Simulation summary

α-cristobalite SiO2(101) surface with 4.9 single silanol groups per nm², band of the O-H stretch of hydrogen-bonded OH bonded to Si (the higher in wavenumber of 2 such; one mode per cell) at the reacting site before the step Zr-O-H* + HfCl4 → Zr-O-HfCl3* + HCl (earlier: ZrCl4 binds at O-H and loses Cl as HCl, then H2O replaces the grafted group's Cl with OH, releasing HCl (three times)), 1.6 nm² cell
functional: rev-vdW-DF2
mean length of the stretching bonds: 0.994 Å